Simulation summary

Formula  Space group  System  Functional  Theoretical electronic band gap [eV]
tetragonal FrInO$_{2}$(110) slab  I$\bar{4}$2d  film 15.7 angstroms in thickness  HISS  3.51
tetragonal Nb$_{8}$Ni(100) slab  I4/mmm  film 9.6 angstroms in thickness  GGA-PBEsol  0.00
Ca2MgAsSb  Cmc21  (100) surface, 4.4 Å film  r²SCAN+D3(BJ)  0.74
monoclinic ScBi$_{3}$S$_{6}$  P2$_{1}$/m  -  HSEsol+SOC  1.00